DFT results

r²SCAN predicts that Si substituting for C at the C core of a 90° Shockley partial in silicon carbide (F4̄3m, No. 216) (Burgers vector 1/6⟨112⟩, line along ⟨110⟩, glide plane (111), core structure: glide set, with the double-period reconstruction, one defect per 12.3 Å of line) has a shortest interatomic distance to Si at the core in charge state 0 of 1.86 Å, a q_Löwdin(Si) at the dislocation core, defect charge q = 0 of 0.21 e, a distance of the lowest-energy site from the dislocation core centre, charge state 0 of 0.6 Å and an excess Voronoi volume of its most stable site in the clean dislocation core, for charge state 0 of -4.4 %.
r²SCAN gives Si on P's site at the perfect screw dislocation in GaP (F-43m) (Burgers vector 1/2⟨110⟩, line along ⟨110⟩, core structure: glide set, reconstructed with a double period, one defect per 15.4 Å of line) a shortest interatomic distance to Si at the core in charge state -1 of 2.34 Å, a q_Löwdin(Si) at the dislocation core, defect charge q = -1 of 0.06 e, a distance of the lowest-energy site from the dislocation core centre, charge state -1 of 0.6 Å and an excess Voronoi volume of its most stable site in the clean dislocation core, for charge state -1 of 1.3 %.